Al2NP (space group R3m) by HSE06+D3(BJ) -> formation energy per atom -0.8 eV/atom
Ag2HgGeSe2Te2 (space group Fmm2, no. 42) by LDA -> formation energy per atom -0.1 eV/atom
ordered Cd0.75Hg0.25S0.5Te0.5 (space group P3m1, no. 156) by MACE-MPA-0 (machine-learned potential) -> formation energy per atom -0.4 eV/atom
HfC2 (space group P6/mmm, no. 191) by rMS-RPBEl -> formation energy per atom 0.8 eV/atom
Mg3Zr (space group Cmmm) by r2SCAN+rVV10 (remark: doubtful: it includes the strain energy of another functional's geometry) -> formation energy per atom 0.1 eV/atom
LaCoAl5 (space group P4/mmm, no. 123) by r2SCAN-L -> formation energy per atom -0.4 eV/atom
NiAgAl2 (space group R3m, no. 160) by HSE06 -> formation energy per atom -0.1 eV/atom
ordered In0.5Al0.25Ga0.25Se (space group Cm, no. 8) by PBEsol -> formation energy per atom -0.5 eV/atom
ordered YOI0.5Br0.5 (space group C2/m, no. 12) by HSE06+D3(BJ) -> formation energy per atom -3.2 eV/atom
YCuMg5 (space group P4/mmm, no. 123) by vdW-DF-C09 -> formation energy per atom 0.0 eV/atom
LaYMo2N6 (space group Pm, no. 6) by PBEsol -> formation energy per atom -1.0 eV/atom
SrSiSO6 (space group P312, no. 149) by r2SCAN+rVV10 -> formation energy per atom -2.3 eV/atom